Computed values

As measured, the (110) surface of AlSb (F-43m) has an electron affinity of 3.65 eV (single crystal, (110) face, photoelectric threshold minus gap).
Task: estimate the PBE+D3(BJ) result for the (1 1 0) surface of B3 AlSb (film thickness 17.4 Å).
Answer: electron affinity 3.99 eV

Task: estimate the GGA-PBEsol result for the (0 0 1) surface of α-PbO2-type GeO<sub>2</sub> (film thickness 7.2 Å).
Answer: electron affinity 5.44 eV

Q: What does GGA-PBEsol give for the (1 1 1) surface of antifluorite Mg<sub>2</sub>Sn (film thickness 3.9 Å)?
A: The electron affinity is 3.41 eV.

Q: What does r2SCAN+rVV10 give for a 2D slab of 3R-MoSe<sub>2</sub> (R3m, no. 160) (1L)?
A: The electron affinity is 3.87 eV.